Computed values

At the PBEsol on rescaled r²SCAN geometries level, a free-standing (110) slab, 0.95 nm thick, of ScAl (space group Pm-3m) (number of atomic layers N = 4) (remark: not checked against measurements) shows an energy ΔE above the bulk crystalline phase (T = 0 K) of 0.353 eV atom⁻¹ and an excess energy normalized by the nominal surface area at 0 K of 1.43 J/m^2.

At the PBEsol on rescaled r²SCAN geometries level, a free-standing (111) slab, 0.76 nm thick, of osmium monosilicide (space group Pm-3m) (9-layer slab, Si-terminated on both sides) (remark: not checked against measurements) shows a per-atom excess energy E_exc vs. bulk (0 K, extra atoms vs. diamond Si) of 0.341 eV atom⁻¹ and an excess energy per unit nominal surface area at 0 K with diamond-structure silicon as the reference for surplus atoms of 1.64 J/m^2.

At the r2SCAN meta-GGA level, a free-standing (010) slab, 4.28 nm thick, of titanium disilicide (space group Cmcm) (31 atomic layers, Si termination top and bottom, bulk-truncated d_12(Si–Ti) = 1.99 Å) (remark: not checked against measurements) shows a per-atom excess energy E_exc vs. bulk (0 K, extra atoms vs. diamond Si) of 0.079 eV atom⁻¹ and an excess energy per unit nominal surface area at 0 K with diamond-structure silicon as the reference for surplus atoms of 1.92 J/m^2.

At the r2SCAN meta-GGA level, a freestanding [110]-oriented nanowire, 0.42 nm in diameter, of tantalum nitride (space group Fm-3m) (4-atom Ta2N2 repeat unit) (remark: not checked against measurements; magnetic here, unlike the bulk, perhaps spuriously) shows an energy ΔE above the bulk crystalline phase (T = 0 K) of 1.637 eV atom⁻¹ and an excess energy normalized by the nominal surface area at 0 K of 2.57 J/m^2.